| Formula | Space group | Case | Theory | Remark | Change in relaxed work of separation per Pt atom (bulk-to-surface segregation energy, negative if embrittling) [eV] | Relaxed (W$_{sep}$ − W$_{sep}$,pure)/W$_{sep}$,pure [%] |
|---|---|---|---|---|---|---|
| copper (Cu) | Fm$\bar{3}$m | decohesion at a (111) layer of platinum atoms substituting for copper, platinum sheet concentration 4.52/nm², equivalent to 1 in every 4 primitive planar cells, neutral supercell, split at an interlayer distance of 2.06 Å | r2SCAN | this method missed its lab check | -0.11 | -2.6 |